Relaxed structures from a DFT study of a Si vacancy near the interface of SiO2 on relaxed Si0.5Ge0.5(001)

They can include metastable forms and reference structures, such as a clean host or a free molecule. Learned potentials proposed many of the starting structures, and made any amorphous part.

A periodic cell (Ge47H4O72Si88), relaxed in HSE06:
211
Lattice="11.1006 0 0 0 11.1006 0 0.0499 0.6202 30.3851" pbc="T T T"
H 2.683 8.253 -0.003
O 10.417 5.458 0.223
O 10.926 0.31 0.383
O 5.341 9.102 0.414
Ge 1.654 7.262 0.533
O 3.51 10.91 0.46
Ge 6.608 1.093 0.557
Si 4.663 4.712 0.781
Si 9.89 10.233 0.849
Si 0.884 1.446 0.889
Si 6.59 6.192 0.867
Si 9.489 4.364 0.983
Si 5.839 8.248 1.731
Si 2.689 0.298 1.824
Si 2.801 5.67 1.929
Ge 5.565 2.829 1.98
Ge 0.053 8.497 1.961
Si 8.161 0.085 2.102
Ge 10.852 2.951 2.289
Si 8.158 5.482 2.465
Ge 4.191 7.158 3.212
Si 6.868 9.7 3.338
Si 1.502 9.868 3.266
Ge 4.119 1.459 3.361
Si 1.41 4.326 3.361
Ge 9.683 7.103 3.386
Ge 9.399 1.492 3.629
Si 6.872 3.969 3.692
Ge 0.048 0.112 4.696
Si 2.794 2.951 4.703
Ge 5.508 5.684 4.724
Si 2.855 8.541 4.696
Si 8.333 8.511 4.744
Ge 5.735 0.219 4.811
Ge 11.083 5.657 4.766
Ge 7.96 2.56 5.522
Si 4.202 9.92 6.025
Ge 1.432 1.567 6.103
Si 4.117 4.345 6.09
Ge 1.448 7.124 6.05
Ge 6.998 7.072 6.113
Si 9.714 9.898 6.068
Si 9.663 4.282 6.19
Si 8.409 0.323 7.333
Ge 5.74 3.043 7.351
Ge 5.591 8.574 7.435
Si 2.846 11.248 7.436
Ge 0.086 3.021 7.522
Si 2.805 5.736 7.506
Si 8.398 5.735 7.53
Ge 0.06 8.57 7.5
Si 7.018 10.019 8.736
Ge 4.272 1.579 8.755
Ge 4.196 7.158 8.845
Ge 9.754 1.597 8.861
Si 1.487 4.375 8.892
Si 7.048 4.372 8.885
Ge 9.739 7.166 8.887
Si 1.493 9.931 8.869
Si 2.905 3.019 10.195
Ge 5.585 5.735 10.241
Si 8.358 8.638 10.178
Ge 5.632 11.291 10.23
Si 8.402 2.997 10.258
Ge 0.041 5.711 10.267
Si 2.833 8.544 10.258
Ge 0.077 11.274 10.27
Ge 1.527 1.635 11.626
Si 4.196 4.371 11.635
Ge 1.473 7.108 11.643
Ge 7.007 7.189 11.597
Si 4.214 9.917 11.609
Si 9.715 9.921 11.605
Ge 7.043 1.61 11.657
Si 9.738 4.348 11.657
Ge 5.642 3.078 13.026
Si 8.351 5.732 12.976
Ge 5.572 8.548 13.045
Ge 11.094 8.513 12.96
Si 2.889 11.291 12.988
Si 8.405 11.275 13.028
Ge 0.089 3.039 13.064
Si 2.808 5.671 13.052
Si 1.425 9.914 14.231
Ge 4.291 1.613 14.389
Ge 9.751 1.609 14.43
Ge 9.732 7.042 14.392
Ge 4.107 7.121 14.436
Si 7.063 9.878 14.386
Si 1.484 4.354 14.539
Si 6.982 4.49 14.461
Si 2.639 8.545 15.699
Ge 0.116 11.241 15.735
Si 8.358 3.067 15.76
Si 8.403 8.494 15.756
Ge 5.746 11.276 15.778
Si 2.849 2.888 15.854
Ge 0.07 5.77 15.942
Ge 5.553 5.859 15.923
Ge 3.779 10.281 16.822
Si 2.043 0.871 16.938
Si 10.21 9.446 16.932
Si 7.161 1.603 17.128
Si 0.845 7.785 17.084
Si 4.247 4.274 17.194
Ge 9.844 4.172 17.304
Si 6.977 7.329 17.257
H 10.836 3.093 17.763
O 8.37 0.973 18.073
O 7.678 6.21 18.196
O 3.317 5.101 18.31
O 6.382 8.441 18.318
H 3.969 9.891 18.282
Si 5.497 2.65 18.375
O 9.805 9.897 18.469
O 1.854 0.763 18.597
O 1.042 7.665 18.736
O 4.356 1.542 18.787
Si 8.808 5.449 19.056
Si 8.901 11.028 19.185
O 0.904 5.178 19.43
Si 2.918 1.557 19.526
Si 2.396 4.601 19.547
O 2.286 3.022 19.561
O 9.849 6.571 19.612
O 6.12 3.163 19.778
Si 0.35 6.653 19.796
Si 6.539 9.103 19.789
O 7.573 10.338 19.805
O 9.807 0.672 20.32
O 8.084 4.768 20.346
O 5.086 9.622 20.312
Si 6.64 4.229 20.851
O 5.549 5.414 20.947
O 7.058 8.018 20.89
O 3.15 1.052 21.027
O 2.975 5.03 20.979
O 3.876 7.444 21.134
O 0.714 7.011 21.322
Si 4.159 5.92 21.579
Si 4.296 8.941 21.562
Si 10.39 11.398 21.792
O 2.992 9.766 22.004
O 9.971 9.859 22.003
O 0.891 11.472 22.021
Si 2.486 11.296 22.215
O 6.766 3.461 22.255
Si 6.812 8.034 22.496
O 5.393 8.789 22.765
O 9.686 1.218 22.907
Si 0.489 6.772 22.9
O 6.807 6.53 23.063
O 4.106 5.765 23.186
O 10.985 5.324 23.283
O 7.969 8.806 23.273
Si 9.545 9.06 23.327
O 10.464 7.771 23.431
O 3.012 0.663 23.669
O 1.865 6.991 23.712
Si 6.437 3.059 23.781
O 5.053 2.261 23.945
Si 9.161 1.909 24.265
O 7.559 2.016 24.266
O 9.768 3.374 24.325
Si 3.139 6.269 24.388
Si 10.053 4.92 24.545
Si 7.096 5.917 24.535
O 6.438 4.438 24.643
O 8.69 5.773 24.663
O 9.776 9.875 24.659
Si 3.962 1.393 24.761
O 2.719 5 25.279
O 3.908 7.331 25.323
O 9.588 1.133 25.611
O 3.052 2.43 25.592
O 6.494 6.951 25.632
O 4.631 11.475 25.845
O 10.827 5.133 25.938
Si 10.121 10.75 25.924
O 0.625 10.764 26.114
Si 3.118 3.852 26.335
Si 5.145 7.525 26.351
O 5.19 9.085 26.78
O 4.561 4.131 26.998
Si 4.451 10.489 27.136
O 9.444 10.097 27.241
O 2.863 10.269 27.361
Si 10.554 5.006 27.515
Si 1.405 10.907 27.522
O 2.118 3.827 27.579
O 4.943 6.638 27.689
O 1.39 1.355 27.928
O 9.054 5.498 27.883
O 10.755 3.469 28.025
Si 5.124 5.096 28.161
O 6.665 4.644 28.33
O 0.512 5.989 28.256
Si 1.122 2.865 28.385
Si 10.111 9.619 28.634
O 0.573 10.081 28.635
O 4.994 11.091 28.556
O 10.144 8.032 28.863
Si 7.944 5.308 29.041
Si 0.112 6.968 29.484
O 4.379 4.943 29.589
H 7.376 2.24 29.706
O 7.429 6.677 29.774
O 9.285 10.303 29.836
O 1.39 2.95 29.972
O 8.58 4.338 30.19
Si 5.025 11.188 30.201

A periodic cell (Ge47H4O72Si88, charge -1, net moment 1 μB), relaxed in HSE06:
211
Lattice="11.1006 0 0 0 11.1006 0 0.0499 0.6202 30.3851" pbc="T T T"
O 10.446 5.514 0.223
O 10.958 0.35 0.327
O 5.402 9.104 0.434
Ge 1.738 7.27 0.548
O 3.554 10.892 0.458
Ge 6.629 1.136 0.586
Si 0.944 1.458 0.842
Si 9.95 10.26 0.83
Si 4.78 4.692 0.865
Si 6.668 6.193 0.941
Si 9.558 4.394 1.002
Si 2.73 0.318 1.805
Si 5.901 8.26 1.761
Si 2.888 5.674 1.948
Ge 0.133 8.549 1.94
Si 8.243 0.138 2.067
Ge 5.837 2.912 2.162
Ge 10.96 2.975 2.233
Si 8.228 5.46 2.536
Ge 4.13 1.589 3.286
Ge 4.313 7.098 3.268
Ge 9.732 7.162 3.334
Si 6.976 9.733 3.314
Si 1.564 9.896 3.28
Si 1.447 4.375 3.363
Ge 9.439 1.602 3.58
Si 7.428 3.884 4.143
Ge 5.522 11.185 4.628
Ge 0.03 0.135 4.668
Si 2.799 2.994 4.719
Ge 0.015 5.744 4.739
Si 2.9 8.523 4.694
Ge 5.668 5.579 4.796
Si 8.378 8.527 4.757
Ge 7.016 1.718 5.753
Si 9.46 4.388 5.867
Ge 1.381 1.605 6.068
Si 4.114 4.359 6.141
Ge 6.979 7.143 6.136
Ge 1.454 7.169 6.073
Si 4.14 9.924 6.104
Si 9.718 9.924 6.098
Si 8.315 0.275 7.33
Ge 10.965 3.057 7.324
Ge 5.588 2.963 7.412
Si 2.757 0.192 7.461
Si 2.748 5.737 7.482
Si 8.353 5.734 7.474
Ge 0.024 8.57 7.489
Ge 5.552 8.588 7.481
Ge 4.142 1.593 8.838
Ge 9.673 1.607 8.799
Si 1.336 4.362 8.785
Si 6.978 4.353 8.828
Ge 4.135 7.145 8.849
Si 6.98 9.998 8.787
Ge 9.688 7.151 8.868
Si 1.433 9.93 8.876
Si 2.747 3.029 10.176
Si 8.34 3.002 10.219
Ge 5.55 5.716 10.214
Ge 11.085 5.707 10.241
Si 8.303 8.607 10.188
Ge 5.568 11.295 10.239
Ge 11.101 11.305 10.229
Si 2.788 8.55 10.253
Ge 1.436 1.635 11.631
Ge 6.99 1.623 11.643
Si 9.677 4.344 11.635
Si 4.109 4.375 11.591
Ge 1.419 7.105 11.625
Ge 6.949 7.166 11.598
Si 4.164 9.915 11.616
Si 9.662 9.928 11.581
Ge 11.045 8.524 12.935
Ge 5.566 3.087 12.996
Si 2.76 5.676 13.038
Si 8.298 5.72 12.972
Ge 5.525 8.541 13.042
Si 2.828 11.297 12.979
Si 8.352 11.278 13.01
Ge 11.117 3.041 13.063
Si 1.376 9.913 14.223
Ge 4.24 1.615 14.379
Ge 9.694 1.606 14.427
Ge 9.686 7.049 14.37
Ge 4.06 7.118 14.433
Si 7.017 9.88 14.375
Si 1.437 4.354 14.523
Si 6.92 4.482 14.45
Si 2.596 8.548 15.691
Si 8.367 8.501 15.744
Ge 0.073 11.246 15.73
Si 8.301 3.061 15.754
Ge 5.704 11.28 15.77
Si 2.804 2.894 15.852
Ge 0.032 5.782 15.919
Ge 5.511 5.862 15.925
Ge 3.736 10.283 16.817
Si 2.001 0.876 16.938
Si 10.178 9.446 16.926
Si 7.128 1.593 17.132
Si 0.808 7.783 17.076
Si 4.215 4.271 17.196
Si 6.95 7.337 17.247
Ge 9.806 4.182 17.272
H 10.798 3.106 17.741
O 8.337 0.969 18.088
O 7.659 6.232 18.2
O 3.296 5.08 18.338
O 6.366 8.456 18.315
H 3.929 9.891 18.278
Si 5.47 2.645 18.371
O 9.786 9.895 18.47
O 1.818 0.771 18.603
O 1.017 7.656 18.731
O 4.321 1.543 18.779
Si 8.793 5.452 19.037
Si 8.89 11.027 19.192
Si 2.893 1.548 19.532
O 0.888 5.174 19.466
O 2.26 3.012 19.618
Si 2.378 4.589 19.578
O 9.832 6.563 19.623
O 6.089 3.142 19.786
Si 0.333 6.655 19.803
Si 6.536 9.099 19.79
O 7.576 10.328 19.833
O 9.81 0.672 20.321
O 8.072 4.75 20.319
O 5.089 9.625 20.326
Si 6.638 4.211 20.84
O 5.548 5.398 20.945
O 7.046 7.993 20.877
O 3.159 1.022 21.023
O 2.967 5.029 21.006
O 3.881 7.438 21.119
O 0.702 7.039 21.326
Si 4.165 5.918 21.578
Si 4.304 8.928 21.568
Si 10.405 11.403 21.791
O 3.004 9.749 22.03
O 9.973 9.868 22.008
O 0.908 11.458 22.026
O 6.8 3.451 22.247
Si 2.503 11.283 22.226
Si 6.82 8.002 22.484
O 5.403 8.758 22.767
O 9.729 1.242 22.907
Si 0.509 6.796 22.909
O 6.825 6.502 23.06
O 4.143 5.789 23.186
O 7.987 8.767 23.248
O 10.987 5.356 23.284
Si 9.551 9.068 23.331
O 10.519 7.817 23.475
O 3.039 0.66 23.675
O 1.896 6.984 23.709
Si 6.481 3.043 23.772
O 5.112 2.215 23.916
Si 9.221 1.926 24.276
O 7.619 2.026 24.276
O 9.827 3.391 24.345
Si 3.175 6.276 24.392
Si 7.106 5.9 24.54
O 6.453 4.418 24.639
Si 10.081 4.944 24.563
O 8.701 5.768 24.677
O 9.708 9.912 24.655
Si 4.019 1.375 24.757
O 2.791 4.991 25.271
O 3.923 7.341 25.341
O 9.668 1.154 25.619
O 3.144 2.435 25.59
O 6.498 6.929 25.635
O 4.692 11.458 25.838
O 10.864 5.187 25.944
Si 10.148 10.748 25.917
O 0.656 10.692 26.068
Si 3.192 3.855 26.339
Si 5.162 7.513 26.374
O 5.229 9.074 26.793
O 4.615 4.13 27.043
Si 4.501 10.486 27.145
O 9.482 10.109 27.241
O 2.906 10.282 27.332
O 2.15 3.838 27.541
Si 10.606 5.039 27.528
Si 1.441 10.904 27.471
O 4.958 6.631 27.714
O 1.393 1.369 27.8
O 9.116 5.544 27.906
O 10.792 3.488 28.002
Si 5.188 5.096 28.208
Si 1.157 2.861 28.331
O 6.745 4.691 28.319
O 0.584 5.991 28.275
Si 10.168 9.632 28.628
O 0.624 10.116 28.616
O 5.038 11.08 28.564
O 10.233 8.046 28.831
Si 8.012 5.34 29.072
Si 0.186 6.988 29.495
H 7.373 2.272 29.714
O 4.504 4.915 29.659
O 7.491 6.692 29.829
O 9.338 10.302 29.828
O 1.484 2.907 29.9
O 8.651 4.359 30.203
Si 5.082 11.192 30.218
H 2.808 8.872 30.362

A periodic cell (Ge47H4O72Si88, charge -1, net moment 1 μB), relaxed in HSE06:
211
Lattice="11.1006 0 0 0 11.1006 0 0.0499 0.6202 30.3851" pbc="T T T"
O 10.542 5.38 0.202
O 10.935 0.388 0.373
O 5.278 9.212 0.45
O 3.47 11.038 0.425
Ge 6.618 1.169 0.579
Ge 1.701 7.304 0.55
Si 4.713 4.768 0.784
Si 6.594 6.297 0.802
Si 9.909 10.304 0.847
Si 0.832 1.545 0.961
Si 9.487 4.425 0.991
Si 5.801 8.298 1.712
Si 2.685 0.406 1.824
Si 2.832 5.695 1.934
Ge 0.1 8.582 1.942
Ge 5.72 2.97 2.028
Si 8.19 0.157 2.113
Ge 10.739 2.983 2.399
Si 8.178 5.661 2.386
Ge 4.213 7.184 3.233
Ge 4.151 1.606 3.294
Si 6.954 9.683 3.287
Si 1.509 9.962 3.281
Si 1.4 4.365 3.361
Ge 9.755 7.181 3.366
Si 7.118 4.117 3.747
Ge 9.234 1.561 3.826
Ge 5.567 11.172 4.604
Ge 11.094 0.145 4.732
Si 2.795 2.993 4.707
Ge 5.565 5.698 4.708
Si 2.865 8.59 4.684
Ge 0.021 5.726 4.777
Si 8.385 8.526 4.765
Ge 7.276 1.502 5.722
Si 9.555 4.267 5.893
Ge 1.427 1.587 6.093
Si 4.177 4.338 6.085
Ge 1.519 7.136 6.062
Ge 7.021 7.085 6.112
Si 4.193 9.911 6.094
Si 9.78 9.836 6.15
Ge 5.788 2.966 7.263
Ge 11.079 3.063 7.383
Si 8.443 5.679 7.433
Si 8.401 11.243 7.424
Si 2.832 0.174 7.455
Si 2.828 5.692 7.473
Ge 0.117 8.504 7.511
Ge 5.614 8.548 7.462
Ge 4.292 1.588 8.745
Ge 9.758 1.576 8.806
Si 1.447 4.332 8.822
Si 7.071 4.332 8.804
Ge 4.193 7.119 8.838
Si 7.032 9.914 8.832
Ge 9.746 7.102 8.86
Si 1.504 9.911 8.877
Si 2.886 2.998 10.154
Si 8.407 2.969 10.21
Ge 0.053 5.671 10.24
Ge 5.616 5.683 10.191
Si 8.375 8.549 10.209
Ge 0.072 11.277 10.238
Ge 5.633 11.272 10.226
Si 2.849 8.523 10.25
Ge 1.535 1.608 11.605
Ge 7.054 1.595 11.637
Si 9.743 4.311 11.629
Si 4.192 4.351 11.593
Ge 1.473 7.082 11.623
Ge 7.014 7.12 11.601
Si 4.224 9.894 11.606
Si 9.727 9.898 11.585
Ge 11.102 8.495 12.945
Ge 0.093 3.009 13.041
Ge 5.639 3.061 12.997
Si 2.818 5.65 13.027
Si 8.364 5.685 12.973
Ge 5.587 8.517 13.031
Si 2.89 11.266 12.977
Si 8.412 11.251 13.008
Si 1.43 9.891 14.226
Ge 4.296 1.593 14.368
Ge 9.757 1.585 14.414
Si 6.984 4.461 14.447
Ge 9.733 7.025 14.379
Ge 4.11 7.101 14.421
Si 7.07 9.859 14.374
Si 1.484 4.334 14.513
Si 8.359 3.042 15.744
Si 2.645 8.524 15.693
Ge 0.121 11.222 15.729
Si 2.847 2.867 15.83
Si 8.406 8.479 15.754
Ge 5.752 11.262 15.768
Ge 0.077 5.756 15.927
Ge 5.564 5.844 15.906
Ge 3.785 10.262 16.814
Si 2.05 0.854 16.931
Si 10.216 9.43 16.932
Si 7.168 1.591 17.122
Si 0.85 7.767 17.08
Si 4.251 4.253 17.155
Ge 9.844 4.155 17.282
Si 6.976 7.321 17.26
H 10.83 3.078 17.759
O 8.386 0.975 18.07
O 7.678 6.201 18.2
O 3.335 5.095 18.279
O 6.388 8.422 18.346
H 3.974 9.875 18.276
Si 5.495 2.643 18.356
O 9.809 9.887 18.472
O 1.867 0.757 18.597
O 1.046 7.646 18.739
O 4.38 1.517 18.796
Si 8.81 5.425 19.042
Si 8.908 11.025 19.178
O 0.918 5.149 19.396
Si 2.936 1.548 19.521
Si 2.421 4.597 19.516
O 2.324 3.019 19.553
O 9.858 6.537 19.609
O 6.067 3.218 19.76
Si 0.358 6.615 19.782
Si 6.544 9.113 19.802
O 7.57 10.353 19.797
O 9.804 0.664 20.327
O 8.078 4.758 20.34
O 5.091 9.638 20.326
Si 6.617 4.263 20.835
O 2.995 5.051 20.944
O 7.08 8.069 20.935
O 3.148 1.06 21.033
O 5.561 5.479 20.962
O 3.864 7.481 21.155
O 0.731 6.93 21.318
Si 4.151 5.953 21.576
Si 4.296 8.974 21.58
Si 10.38 11.4 21.802
O 2.987 9.793 22.025
O 10 9.851 22.018
O 0.879 11.507 22.033
O 6.712 3.49 22.239
Si 2.473 11.322 22.227
Si 6.825 8.104 22.538
O 5.39 8.836 22.788
O 9.643 1.205 22.913
Si 0.44 6.693 22.884
O 6.832 6.597 23.096
O 4.064 5.787 23.181
O 10.947 5.238 23.279
O 10.344 7.655 23.322
O 7.966 8.907 23.328
Si 9.566 9.038 23.331
O 2.981 0.693 23.685
O 1.786 6.952 23.741
Si 6.38 3.102 23.766
O 4.998 2.305 23.949
O 7.509 2.064 24.237
Si 9.1 1.877 24.275
O 9.786 3.302 24.444
Si 3.102 6.275 24.396
O 6.369 4.48 24.625
Si 10.037 4.87 24.572
Si 7.075 5.938 24.555
O 8.66 5.704 24.688
O 9.989 9.755 24.675
Si 3.931 1.42 24.781
O 2.727 5.005 25.306
O 3.878 7.361 25.302
O 9.408 0.997 25.585
O 3.022 2.437 25.638
O 6.47 6.977 25.648
O 4.628 11.499 25.841
O 10.841 5.167 25.929
Si 10.12 10.704 25.937
O 0.596 10.937 26.178
Si 3.117 3.865 26.376
Si 5.104 7.55 26.35
O 5.141 9.11 26.79
O 4.575 4.125 27.011
O 9.462 10.005 27.237
Si 4.432 10.533 27.15
O 2.84 10.349 27.369
Si 10.576 5.079 27.515
O 2.141 3.87 27.639
Si 1.391 10.997 27.583
O 4.885 6.649 27.672
O 9.076 5.576 27.868
O 10.769 3.545 28.039
O 1.403 1.421 28.065
Si 5.131 5.117 28.159
O 0.541 6.083 28.209
O 6.689 4.717 28.278
Si 1.12 2.947 28.469
O 0.571 10.106 28.649
O 4.988 11.146 28.558
Si 10.115 9.625 28.671
Si 7.95 5.395 29.014
O 10.151 8.054 28.977
Si 0.171 6.989 29.509
O 4.418 4.954 29.596
H 7.407 2.269 29.718
O 7.413 6.781 29.692
O 9.29 10.379 29.83
O 1.331 3.088 30.058
O 8.561 4.438 30.181
Si 5 11.292 30.208
H 2.778 8.898 30.362

A periodic cell (Ge47H4O72Si88, charge -2), relaxed in HSE06:
211
Lattice="11.1006 0 0 0 11.1006 0 0.0499 0.6202 30.3851" pbc="T T T"
O 10.969 0.369 0.347
O 5.472 9.07 0.382
Ge 6.604 1.118 0.479
O 9.9 5.661 0.455
O 3.56 10.811 0.517
Ge 1.495 7.264 0.624
Si 4.483 4.775 0.744
Si 0.983 1.492 0.769
Si 9.948 10.289 0.867
Si 6.46 6.094 1.049
Si 9.22 4.36 1.234
Si 2.735 0.348 1.82
Ge 5.661 2.961 1.825
Si 5.859 8.261 1.779
Si 8.223 0.2 2.037
Si 2.755 5.771 1.995
Ge 11.031 3.088 2.095
Ge 0.035 8.593 2.086
Si 7.335 4.556 2.763
Ge 4.181 1.646 3.25
Ge 9.524 7.007 3.163
Ge 4.177 7.275 3.242
Si 7.01 9.757 3.313
Si 1.524 9.985 3.309
Ge 9.614 1.631 3.433
Si 1.429 4.411 3.403
Ge 5.693 5.706 4.449
Ge 5.573 0.141 4.613
Si 8.321 3.209 4.644
Ge 0.04 0.201 4.69
Si 2.853 3.044 4.7
Ge 11.087 5.837 4.684
Si 8.45 8.519 4.707
Si 2.849 8.641 4.705
Ge 7.005 1.657 5.971
Si 4.25 4.438 6.012
Ge 7.005 7.122 6.013
Ge 1.469 1.628 6.067
Si 9.742 4.417 6.088
Ge 1.476 7.184 6.056
Si 9.742 9.932 6.083
Si 4.195 9.96 6.099
Si 8.371 0.238 7.399
Ge 5.596 3.032 7.424
Si 2.851 5.756 7.414
Ge 5.624 8.57 7.427
Si 2.815 0.203 7.468
Ge 0.064 3.054 7.454
Si 8.352 5.746 7.453
Ge 0.063 8.588 7.475
Ge 4.176 1.631 8.839
Ge 9.739 1.62 8.825
Si 1.486 4.408 8.825
Si 7.015 4.375 8.843
Ge 4.186 7.173 8.821
Ge 9.71 7.165 8.84
Si 7.02 9.968 8.802
Si 1.471 9.945 8.873
Ge 0.05 0.212 10.247
Ge 5.609 0.208 10.221
Si 8.389 3.024 10.223
Si 2.825 3.053 10.225
Ge 0.034 5.73 10.215
Ge 5.585 5.745 10.215
Si 2.833 8.566 10.238
Si 8.343 8.601 10.204
Ge 7.034 1.631 11.633
Ge 1.48 1.652 11.644
Si 4.172 4.401 11.619
Si 9.729 4.37 11.63
Ge 1.46 7.124 11.612
Ge 6.989 7.174 11.613
Si 4.203 9.937 11.608
Si 9.706 9.933 11.588
Ge 11.091 8.533 12.938
Ge 5.623 3.097 13.002
Si 2.79 5.696 13.037
Si 8.344 5.733 12.981
Ge 5.56 8.562 13.041
Si 2.868 11.308 12.986
Si 8.389 11.289 13.007
Ge 0.055 3.061 13.067
Si 1.411 9.923 14.23
Ge 4.28 1.634 14.378
Ge 9.724 1.622 14.422
Ge 4.082 7.143 14.429
Ge 9.731 7.067 14.376
Si 7.053 9.897 14.376
Si 1.47 4.376 14.529
Si 6.963 4.491 14.455
Si 8.405 8.518 15.744
Si 2.62 8.559 15.709
Ge 0.097 11.258 15.725
Si 2.836 2.911 15.849
Si 8.333 3.068 15.76
Ge 5.735 11.294 15.771
Ge 0.064 5.798 15.935
Ge 5.529 5.875 15.907
Ge 3.764 10.302 16.813
Si 2.025 0.889 16.923
Si 10.205 9.469 16.941
Si 7.143 1.613 17.135
Si 0.83 7.801 17.105
Si 4.226 4.3 17.197
Si 6.965 7.35 17.216
Ge 9.825 4.197 17.277
H 10.81 3.127 17.775
O 8.33 0.99 18.121
O 7.648 6.244 18.189
O 3.282 5.098 18.333
O 6.371 8.484 18.266
H 3.947 9.929 18.28
Si 5.483 2.674 18.365
O 9.815 9.935 18.484
O 1.833 0.773 18.589
O 4.326 1.576 18.76
O 1.022 7.674 18.767
Si 8.785 5.469 19.024
Si 8.896 11.044 19.211
Si 2.898 1.567 19.511
O 0.871 5.19 19.475
O 2.239 3.02 19.592
Si 2.36 4.598 19.565
O 9.816 6.59 19.605
O 6.105 3.139 19.792
Si 0.312 6.668 19.82
Si 6.535 9.095 19.752
O 7.593 10.308 19.839
O 8.066 4.776 20.313
O 5.091 9.627 20.292
O 9.793 0.703 20.352
Si 6.639 4.223 20.839
O 7.01 7.947 20.809
O 5.526 5.392 20.93
O 3.179 1.046 21.001
O 2.947 5.019 21
O 3.851 7.435 21.052
O 0.626 7.028 21.36
Si 4.289 8.918 21.516
Si 4.142 5.924 21.551
Si 10.418 11.456 21.815
O 3.002 9.758 21.977
O 0.927 11.488 21.996
O 9.976 9.932 22.062
O 6.819 3.474 22.247
Si 2.519 11.296 22.194
Si 6.797 7.957 22.417
O 5.38 8.708 22.715
O 9.795 1.321 22.941
O 6.834 6.467 23.012
Si 0.489 6.859 22.959
O 7.96 8.749 23.143
O 4.12 5.829 23.16
Si 9.496 9.103 23.343
O 11.036 5.427 23.451
O 10.507 7.89 23.523
O 3.065 0.656 23.641
O 1.913 7.118 23.663
Si 6.504 3.061 23.774
O 5.159 2.193 23.894
Si 9.276 1.971 24.328
O 7.674 2.091 24.291
Si 3.149 6.344 24.355
O 9.908 3.423 24.459
Si 7.097 5.912 24.515
O 6.429 4.437 24.638
Si 4.015 1.411 24.725
Si 10.092 4.988 24.695
O 8.685 5.773 24.675
O 9.479 9.928 24.688
O 2.662 5.071 25.198
O 3.92 7.372 25.314
O 3.115 2.518 25.454
O 9.69 1.15 25.65
O 6.496 6.985 25.563
Si 10.06 10.708 25.937
O 4.64 11.528 25.855
O 0.566 10.528 26.008
O 10.744 5.256 26.137
Si 3.059 3.913 26.248
Si 5.173 7.566 26.325
O 5.234 9.132 26.713
O 4.448 4.24 26.988
Si 4.449 10.499 27.12
O 2.857 10.231 27.244
O 9.408 10.105 27.278
O 1.945 3.804 27.373
Si 1.373 10.809 27.394
O 1.293 1.293 27.631
Si 10.399 4.931 27.692
O 4.992 6.704 27.666
O 10.646 3.345 28.004
O 8.87 5.379 27.979
Si 1.055 2.77 28.221
Si 5.005 5.167 28.196
O 6.491 4.609 28.486
O 0.282 5.783 28.646
O 0.584 10.041 28.569
O 4.945 11.06 28.556
Si 10.116 9.594 28.652
O 10.094 8.003 28.837
Si 7.804 5.236 29.2
O 4.117 5.111 29.532
H 7.364 2.132 29.57
O 1.538 2.785 29.745
Si 10.945 6.92 29.735
O 7.318 6.6 29.947
O 9.352 10.306 29.863
H 2.546 8.72 30.207
Si 5.066 11.148 30.215
O 8.483 4.273 30.314
